When orthorhombic Mo5B6 (space group Cmmm) (biaxial ε_∥ = -3%, (001) plane) is calculated with GGA-PBEsol, the N(E) within ~0.4 eV of E_F is 0.430 states/eV per atom, the ΔE vs. the undeformed cell is 32.73 meV atom⁻¹ and the mean in-plane stress σ_∥ (positive = tensile) is -16.93 GPa.

When AlIn3NSb3 (space group R3m) (+2.4% biaxial strain in the (0001) plane) is calculated with GGA-PBEsol, the cell volume per atom is 27.8 Å³ per atom.

When PtZrSe4 (space group P-3m1) is calculated with rev-vdW-DF2, the cell volume per atom is 22.9 Å³ per atom.

When cubic cesium hexafluorosilicate (space group Fm-3m) (in the Tl2SiF6 lattice) is calculated with r²SCAN, the static dielectric constant is 4.0.